Calculated properties

compound  system  method  remark  result
a-InGaZnO₄  In atom (bonded to 4 O; to 5 O without the defect; 1.91 Å from the defect) at an O vacancy (charge 0; the missing O was bonded to 2 In and 1 Ga; nearest metals In at 1.9 Å, In at 1.9 Å, Ga at 3.0 Å, In at 3.1 Å and Ga at 3.5 Å)  LAK on r²SCAN geometries  such values missed their lab check, which had only other elements; a learned potential made the glass  nuclear quadrupole interaction constant C_Q(¹¹⁵In) 161 MHz
a-In₂O₃  In atom (bonded to 4 O; 3.99 Å from the defect) at an O vacancy holding one H (charge +1; as H on metal; the missing O was bonded to 4 In; nearest metals In at 1.9 Å, In at 2.2 Å, In at 2.3 Å, In at 2.5 Å and In at 3.7 Å)  r2SCAN  such values missed their lab check, which had only other elements; a learned potential made the glass  nuclear quadrupole interaction constant C_Q(¹¹⁵In) 102 MHz; EFG tensor asymmetry 0.56